Computed values

Cu2CdBr4 (space group I-4)
functional: r2SCAN
density: 4.87 g/cc
energy relative to the most stable decomposition products: 51 meV atom⁻¹
cohesive energy: 2.65 eV atom⁻¹

Ca2HfTiO6 (space group R3, rhombohedral)
functional: r2SCAN
ΔE_f: -3.5 eV atom⁻¹

LiF (space group Fm-3m)
functional: r2SCAN
volumetric heat capacity at 298 K in the harmonic approximation (r2SCAN): 4.17 MJ/(m³·K)

Rb6CdP (space group P3m1)
functional: phonons alone in r2SCAN, at 300 K
r2SCAN electron mean free path at room temperature: 41.3 nm

C15 NpIr2
functional: LDA
TD-DFT optical penetration depth δ_p at λ = 30.4 nm: 15.0 nm
TD-DFT optical penetration depth δ_p at λ = 58.4 nm: 4.9 nm
TDDFT reflectance at 30.4 nm: 2.61 %
TDDFT reflectance at 58.4 nm: 19.3 %

VRuAs (space group P-62m, hexagonal)
functional: r2SCAN
volume per atom: 15 Å³/atom

BeRh2O4 (space group Fd-3m, cubic)
functional: r2SCAN
density: 6.92 g/cc
cohesive energy: 5.08 eV atom⁻¹

stannite-type copper manganese tin selenide
functional: HSE06
calculated E_g^dir: 0.86 eV
experiment: Cu2MnSnSe4 (kesterite, I-4): band gap 0.88 eV (direct)

AgMoO2(AsO4) (space group P212121)
functional: r2SCANh
volume per atom: 14 Å³/atom

SrAu2Bi2 (space group P21/m, monoclinic)
functional: PBE, from the Fermi surface
mean plasma frequency: 3.48 eV

SrInSn2 (space group P4/mmm)
functional: r2SCAN
hyperbolic bandwidth: 0.00 eV
C* (CIE L*C*h): 2
CIE L*: 90
colour coordinate a*: 1
colour coordinate b*: -1
minimum ħω_p over polarizations: 6.85 eV

CsCu3NiTe3 (space group Pmm2)
functional: r2SCAN+rVV10
volume per atom: 24 Å³/atom

ZrBeB (space group P63/mmc, hexagonal)
functional: PBEsol with the coupling to phonons
Sommerfeld constant γ: 3.91 mJ/(mol K²)

Mg2InGa3 (space group Cmmm, orthorhombic)
functional: r2SCAN
total magnetic moment per atom: 0.0 μB/atom

RbAgTe (space group I41md)
functional: r2SCAN+rVV10
electron DOS mass: 0.13 m₀
minimum directional electron effective mass: 0.09 m₀
m*_e along the heaviest axis: 0.18 m₀
CB to CB+1 separation ΔE at the CBM k-point: 2.03 eV
hole density-of-states effective mass: 0.68 m₀
effective hole mass m_h* along the direction of smallest mass: 0.10 m₀

Li6Rh7Al16 (space group Fm-3m, cubic)
functional: r2SCAN
total magnetic moment per atom: 0.0 μB/atom